DFT results

Task: estimate the r2SCAN result for Y₂Ni₄AlSi₃ (P-4m2, No. 115) (biaxially strained by +0.8% in the (001) plane).
Answer: volume 15.1 Å³/atom